Simulation summary

## Os (No. 194), substrate-free layer, 1.08 nm thick, parallel to the (0001) plane, 5 atomic planes, ordered array of 7.7 H adatoms per nm² on the upper surface
r²SCAN results
adsorption height of H relative to the highest film atom: 1.07 Å
d<sub>min</sub>(H_ads–Os): 1.90 Å